DFT results

With r2SCAN+D3(BJ), we obtain for C$_{2}$Nb$_{3}$P$_{2}$Sc in P3m1 (+0.5% uniaxial strain along [1-100]) an electronic density of states near the Fermi level (within about 0.2 eV) of 0.221 states/eV per atom.

Calculations on rutile O$_{2}$V in P4$_{2}$/mnm (+3% uniaxial strain along [110]) with r²SCAN yield an electronic density of states near the Fermi level (within about 0.2 eV) of 0.469 states/eV per atom, a spin polarisation in the vicinity of the Fermi level of 100 %, a highest spin magnetic moment among all atomic sites of 1.180 Bohr magnetons, a strain energy per atom of 11.66 meV/atom and a stress along the uniaxial loading direction (positive for tension) of 12.53 GPa.

With r²SCAN, we obtain for Mn$_{3}$Si in Pm$\bar{3}$n (on the lattice of Mo3Si) an electronic density of states near the Fermi level (within about 0.2 eV) of 0.657 states/eV per atom, a spin polarisation in the vicinity of the Fermi level of -50.00 % and a highest spin magnetic moment among all atomic sites of 3.673 Bohr magnetons. Measurements on unstrained Mn3Si (D0_3, Fm-3m) find an ordered moment of 0.19 μB (for Mn, 4.2 K, B/D sites).

With BLYP, we obtain for Ni$_{2}$Zr in Fd$\bar{3}$m an electronic density of states near the Fermi level (within about 0.2 eV) of 1.112 states/eV per atom.